DFT results

InGa6P3Sb4 [Cm] / DFT (PBEsol) / computed energy gap between occupied and unoccupied states 0.000 eV
In7GaSb8 [Pmm2], neutral H interstitial, 32-atom cell / hybrid DFT (HSE06) / computed energy gap between occupied and unoccupied states 0.000 eV
GeSi2 [Pmna], Al substituting for Si (next to 4 Si), 1 in 16 / mBJ (remark: doubtful) / computed energy gap between occupied and unoccupied states 0.000 eV
V2WMoTe8 [P3m1], neutral vacant molybdenum site, cell size N_atoms = 48 / SCAN+rVV10 / computed energy gap between occupied and unoccupied states 0.000 eV
L12 Pd3Sn [Pm-3m], Mn substituting for Pd, 1 in 24 / PBEsol0 (remark: doubtful: the moment doesn't fit the electron count, so bands are partly filled on this k-mesh) / computed energy gap between occupied and unoccupied states 0.000 eV / net spin magnetic moment per cell 4.75 Bohr magnetons / maximum spin magnetic moment on a single atom 4.491 Bohr magnetons
KNa2PO3S [Cm], antimony-for-sulfur substitution, 1/4 substitution / DD-r2SCANH / computed energy gap between occupied and unoccupied states 2.997 eV / net spin magnetic moment per cell 1 Bohr magnetons / maximum spin magnetic moment on a single atom 0.303 Bohr magnetons
InGa5As3Sb3 [Pm], lead-for-gallium substitution (site 5 of 5), 1/10 substitution / DFT (LDA) / computed energy gap between occupied and unoccupied states 0.000 eV
Ba2V2O7 (barium pyrovanadate) [P-1], molybdenum-for-vanadium substitution (5-fold site), 1/8 substitution / DSH / computed energy gap between occupied and unoccupied states 4.048 eV / net spin magnetic moment per cell 1 Bohr magnetons / maximum spin magnetic moment on a single atom 0.523 Bohr magnetons
Si2GeSn [R3m], Bi substituting for Sn (site 1 of 2), 1 in 8 / DFT (PBEsol) / computed energy gap between occupied and unoccupied states 0.000 eV
Ca2AgO6I [R3], Pd substituting for Ag, 1 in 4 / hybrid DFT (HSE06) / computed energy gap between occupied and unoccupied states 1.718 eV / net spin magnetic moment per cell 1 Bohr magnetons / maximum spin magnetic moment on a single atom 0.831 Bohr magnetons
InAl3AsSb3 [Pm] / DFT (PBEsol) / computed energy gap between occupied and unoccupied states 0.194 eV
In2Ga8P5Sb5 [Cm] / hybrid DFT (HSE06) / computed energy gap between occupied and unoccupied states 0.199 eV
HgCoC4N4Se4 [P1], O substituting for N, 1 in 8 / hybrid DFT (HSE06) / computed energy gap between occupied and unoccupied states 1.157 eV / net spin magnetic moment per cell 5 Bohr magnetons / maximum spin magnetic moment on a single atom 2.562 Bohr magnetons
Ag2SnSTe2 [Cm], selenium-for-tellurium substitution, 1/12 substitution / DFT (r2SCAN) / computed energy gap between occupied and unoccupied states 0.113 eV
In3AlPSb3 [Pmm2], neutral antimony antisite on the indium site (site 3 of 3), cell size N_atoms = 32 / hybrid DFT (HSE06) / computed energy gap between occupied and unoccupied states 0.000 eV
Ag6TaNbS8 [P-4m2], neutral Nb-on-Ag antisite (site 2 of 3), 32-atom cell / hybrid DFT (HSE06) / computed energy gap between occupied and unoccupied states 1.248 eV
In2Al2PSb3 [Pm] / r2SCAN+D3(BJ) / computed energy gap between occupied and unoccupied states 0.046 eV
NaCl-type tin telluride, phosphorus-for-tin substitution, 1/16 substitution / HSE06+SOC (remark: doubtful: the cells may be in different spin or electronic states, so their differences needn't come from the stated change) / computed energy gap between occupied and unoccupied states 0.153 eV
ZnSnPAs [I212121], Te substituting for As, 1 in 8 / rVV10 / computed energy gap between occupied and unoccupied states 0.000 eV
Sc2BiSbTe6 [P1], As substituting for Te (site 4 of 6), 1 in 18 / HSE06+D3(BJ) / computed energy gap between occupied and unoccupied states 0.487 eV / net spin magnetic moment per cell 1 Bohr magnetons / maximum spin magnetic moment on a single atom 0.318 Bohr magnetons
In4Ga2PAs5 [Pm], neutral vacant arsenic site (site 3 of 5), cell size N_atoms = 24 / DFT (r2SCAN) / computed energy gap between occupied and unoccupied states 0.000 eV
Ca6Sn2O [P-3m1], neutral tin antisite on the calcium site, cell size N_atoms = 27 / rev-vdW-DF2 / computed energy gap between occupied and unoccupied states 0.071 eV
Sr4N2HBr [R-3m], carbon-for-nitrogen substitution, 1/8 substitution / hybrid DFT (HSE06) / computed energy gap between occupied and unoccupied states 1.311 eV / net spin magnetic moment per cell 1 Bohr magnetons / maximum spin magnetic moment on a single atom 0.639 Bohr magnetons
Mg2Zn5O7 [C2/m], silver-for-zinc substitution (site 1 of 3), 1/15 substitution / hybrid DFT (HSE06) / computed energy gap between occupied and unoccupied states 1.720 eV / net spin magnetic moment per cell 1 Bohr magnetons / maximum spin magnetic moment on a single atom 0.489 Bohr magnetons
2H-copper aluminum oxide, manganese-for-aluminum substitution, 1/8 substitution / DFT (r2SCAN) (remark: doubtful: the cell's symmetry or starting geometry may have kept it from a lower structure) / computed energy gap between occupied and unoccupied states 0.000 eV
CdHgSTe [Pm] / r2SCAN-L / computed energy gap between occupied and unoccupied states 0.000 eV
scheelite lutetium orthovanadate, silver-for-vanadium substitution, 1/4 substitution / hybrid DFT (HSE06) / computed energy gap between occupied and unoccupied states 1.803 eV
ordered PbS0.6Se0.4 [Fmmm], tellurium-for-sulfur substitution (site 1 of 2), 1/9 substitution / DFT (PBEsol) / computed energy gap between occupied and unoccupied states 0.145 eV
GaN (gallium nitride), europium-for-gallium substitution, 1/18 substitution / hybrid DFT (HSE06) / computed energy gap between occupied and unoccupied states 2.685 eV / net spin magnetic moment per cell 6 Bohr magnetons / maximum spin magnetic moment on a single atom 5.951 Bohr magnetons
HgGa4Sb4Te [R3m], Sn substituting for Sb (site 3 of 4), 1 in 16 / optB88-vdW / computed energy gap between occupied and unoccupied states 0.000 eV
In4Al2NP5 [Pm], germanium-for-aluminum substitution (site 2 of 2), 1/4 substitution / r2SCAN+rVV10 / computed energy gap between occupied and unoccupied states 0.000 eV
RuGaF6 [R-3] / hybrid DFT (HSE06) / computed energy gap between occupied and unoccupied states 2.799 eV / maximum spin magnetic moment on a single atom 0.749 Bohr magnetons